TaLi3O4 in C2/m, -2% isotropic strain within the (001) plane / r2SCAN / energy relative to the unstrained structure: 5.680 meV per atom / average of the two in-plane principal stresses (tension taken as positive): -5.120 GPa
ordered Ge0.25Si0.75 in R3m, -1.6% isotropic strain within the (0001) plane / PBEsol / energy relative to the unstrained structure: 7.037 meV per atom / average of the two in-plane principal stresses (tension taken as positive): -3.490 GPa
AuAgCl4 in C2/c, (001) biaxial strain, ε∥ = +2%, ε⊥ = 0 / r2SCAN+D3(BJ)-ATM+SOC / energy relative to the unstrained structure: 1.864 meV per atom / average of the two in-plane principal stresses (tension taken as positive): 0.561 GPa
ordered Hg0.25Zn0.5Cd0.25S0.25Se0.75 in Cm, +1.5% isotropic strain within the (001) plane / PET-OMat-S (machine-learned potential) / energy relative to the unstrained structure: 2.552 meV per atom / average of the two in-plane principal stresses (tension taken as positive): 1.040 GPa
AlAuS2 in C2/c, (001) biaxial strain, ε∥ = +1.5%, ε⊥ = 0 / PET-OMat-S (machine-learned potential) / energy relative to the unstrained structure: 5.356 meV per atom / average of the two in-plane principal stresses (tension taken as positive): 2.826 GPa
Al2BP2As in P3m1, -1.5% isotropic strain within the (10-10) plane / PBEsol / energy relative to the unstrained structure: 5.515 meV per atom / average of the two in-plane principal stresses (tension taken as positive): -3.254 GPa
GaIn2AsSb2 in P3m1, +0.75% isotropic strain within the (0001) plane / SG4 / energy relative to the unstrained structure: 0.956 meV per atom / average of the two in-plane principal stresses (tension taken as positive): 0.712 GPa
ZrBaO3 in I4/mcm, +3% isotropic strain within the (001) plane / rVV10 / energy relative to the unstrained structure: 24.40 meV per atom / average of the two in-plane principal stresses (tension taken as positive): 8.364 GPa
Ba4CaSe5 in R-3m, +3.38% shear strain between [0001] and [1-100] / PBEsol / energy relative to the unstrained structure: 3.995 meV per atom / stress in shear: 1.160 GPa
α-V2O5 in Pmmn, shear strain of +2.25% between the [010] and [100] directions / r2SCAN+D3(BJ)-ATM / energy relative to the unstrained structure: 0.909 meV per atom / stress in shear: 1.038 GPa
SnAlCuSe4 in I-4, -1% isotropic strain within the (001) plane / PET-OMAD-S (machine-learned potential) / energy relative to the unstrained structure: 0.761 meV per atom / average of the two in-plane principal stresses (tension taken as positive): -0.509 GPa
B3 MgSe, +2.25% isotropic strain within the (111) plane / r2SCAN / energy relative to the unstrained structure: 7.447 meV per atom / average of the two in-plane principal stresses (tension taken as positive): 2.004 GPa
Pt2SnHfSe8 in P2/m, uniaxially strained by +2.4% along [100], zero transverse strain / LDA / energy relative to the unstrained structure: 4.293 meV per atom / uniaxial stress σ (positive in tension): 2.628 GPa
zinc-blende BP in F-43m, -3.6% biaxial strain in the (111) plane, other dimensions held / PBEsol+D3(BJ) / energy relative to the unstrained structure: 49.30 meV per atom / average of the two in-plane principal stresses (tension taken as positive): -20.27 GPa
CuAgIn2Se2Te2 in P1, +2.25% shear strain between [010] and [100] / PBEsol / energy relative to the unstrained structure: 1.074 meV per atom / stress in shear: 0.543 GPa
cuprite (Cu2O), +2.25% [111] uniaxial strain / PBEsol / energy relative to the unstrained structure: 0.214 meV per atom / uniaxial stress σ (positive in tension): 0.234 GPa
zincblende BeO, +2% isotropic strain within the (110) plane / r2SCAN / energy relative to the unstrained structure: 8.372 meV per atom / average of the two in-plane principal stresses (tension taken as positive): 9.992 GPa
ordered Sc0.25Ga0.25Al0.5N in R3m, (0001) biaxial strain, ε∥ = +2.25%, ε⊥ = 0 / PBEsol / energy relative to the unstrained structure: 14.63 meV per atom / average of the two in-plane principal stresses (tension taken as positive): 8.892 GPa
Ba3SrGa4Si4 in P-6m2, -0.75% uniaxial strain along [0001] / PET-MAD-S 1.6 (machine-learned potential) / energy relative to the unstrained structure: 0.415 meV per atom / uniaxial stress σ (positive in tension): -0.660 GPa
hexagonal diamond Si in P63/mmc, (0001) biaxial strain, ε∥ = +1.5%, ε⊥ = 0 / EDIP (force field) / energy relative to the unstrained structure: 7.008 meV per atom / average of the two in-plane principal stresses (tension taken as positive): 3.678 GPa
Ga4Ta4Sc3Hf in I4mm, -4.5% [100] uniaxial strain / PBEsol (remark: doubtful) / energy relative to the unstrained structure: 33.07 meV per atom
Cs2GeP2 in Ibam, -3.6% isotropic strain within the (100) plane / PET-MAD-S 1.6 (machine-learned potential) / energy relative to the unstrained structure: 16.12 meV per atom / average of the two in-plane principal stresses (tension taken as positive): -2.157 GPa
Al2SiS in I-42d, -2% uniaxial strain along [100] / r2SCAN / energy relative to the unstrained structure: 1.704 meV per atom / uniaxial stress σ (positive in tension): -1.216 GPa
Sn3Ca2O8 in C2/m, +2% [010] uniaxial strain / optB88-vdW / energy relative to the unstrained structure: 2.644 meV per atom / uniaxial stress σ (positive in tension): 2.935 GPa